DFT results

compound; space group; method; bulk modulus B [GPa]
murdochite-type Ni6MnO8; -; r2SCAN+U+rVV10; 190
Bi3 Ge3 La1 S3 Se9; R3c, rhombohedral; r2SCAN meta-GGA; 33